At the r2SCAN level, polar orthorhombic (Pca21) Hf₀.₅Zr₀.₅O₂ with Y on 6.25% of the cation sites and compensating vacancies on 1.56% of the O sites (epitaxially strained to the (111) plane of the polar phase at -3% biaxial strain, in its own lowest-energy orientation, single Hf₁₅Zr₁₅Y₂O₆₃ SQS) (remark: not checked against measurements) shows a shortest edge of the pseudocubic cell of 5.032 Å, a middle edge of the pseudocubic cell of 5.068 Å and a longest edge of the pseudocubic cell of 5.203 Å.
At the r2SCAN level, aluminum interstitial in amorphous Ni₆₀Nb₄₀ (relaxed from the largest voids, site-averaged) (remark: not checked against measurements; a learned potential made the glass) shows a solution energy (against bulk Al) of -0.39 eV and a solution energy at the easiest hop's saddle (against bulk Al) of 1.21 eV.
According to LAK on r2SCAN geometries, a Zn atom (bonded to 4 O; 3.76 Å from the defect) at interstitial H (charge -1; as H on metal; nearest metals In at 1.9 Å, In at 1.9 Å, Ga at 2.8 Å, Ga at 2.8 Å and Zn at 3.2 Å) in InGaZnO₄ (amorphous) (remark: such values missed their lab check; a learned potential made the glass; usually not the lowest form at this charge; includes a lasting rearrangement of the glass) has a quadrupole coupling C_Q of ⁶⁷Zn of 34.3 MHz.
According to rev-vdW-DF2, SiCl₂CH₂CHCH₂* on the Si-terminated RhSi(011) surface (MnP structure type, axes b < a < c) (remark: this method missed its lab check; some starts fell apart, so it may be short-lived) has a formation energy (against CH4(g), SiH4(g), HCl(g) and H2(g)) of -0.63 eV.
At the B3LYP-D4/C-PCM level, the first transition state in the aqueous cleavage of the Si-C bond of Si(OH)3-C(SiH3)3 (a cluster model of SiC or SiCO) by HF2⁻ (3 further explicit waters, etchant at 1 mol/L, associative path; at this point: Si-F forms) shows a Si-C distance (bond to the leaving group) of 1.874 Å, a magnitude of the imaginary frequency of 109 cm-1, a Si-F distance (forming bond) of 2.362 Å and an angle between the forming bond and the bond to the leaving group of 83 degrees.
According to PBE0-D3(BJ), the gas-phase reaction SiMe(NMe2)3 + H2O → Si(NMe2)3(OH) + CH4 has a magnitude of the transition state's imaginary frequency of 1201 cm-1, a O-H distance in the transition state (breaking bond) of 1.171 Å, a Si-C distance in the transition state (breaking bond) of 2.244 Å, a C-H distance in the transition state (forming bond) of 1.401 Å and a Si-O distance in the transition state (forming bond) of 1.930 Å.
At the r2SCAN level, Mg on Si's site in β-Si3N4 [P63/m] (charge 0, Cs symmetry, local vibrational mode: the 3rd highest of 6, mostly of atoms other than the defect's Mg, in a phonon gap) shows a share of the mode's kinetic energy (on an N 1.92 Å from the defect's Mg, the higher in share of 2 such) of 0.52, a share of the mode's kinetic energy (on a nearby Si, the higher in share of 2 such) of 0.09, a share of the mode's kinetic energy (on a nearby Si, the lower in share of 2 such) of 0.08, a share of the mode's kinetic energy (on the defect's Mg) of 0.07 and a share of the mode's kinetic energy (on an N 1.92 Å from the defect's Mg, the lower in share of 2 such) of 0.04.
According to transition-state theory on r2SCAN+rVV10, the reaction O-H* + butanal → O-(butanal·H)* on a-MoO₃ with 4.1 OH/nm² (Mo native oxide model) (supercell area 1.46 nm², p_gas = 10 Pa) (remark: this method missed its lab check on sticking probabilities; an upper limit; from a constrained structure, not a true saddle; one patch of a glass that a learned potential made; the product can fall back, so it assumes a further step that takes 1 s; with estimated vibrations) has a log10 of the net rate per site in s⁻¹, ignoring competing reactions (150 °C) of -1.9, a log10 of the net rate per site in s⁻¹, ignoring competing reactions (250 °C) of -4.3, a log10 of the net rate per site in s⁻¹, ignoring competing reactions (350 °C) of -6.0 and a log10 of the net rate per site in s⁻¹, ignoring competing reactions (450 °C) of -7.2.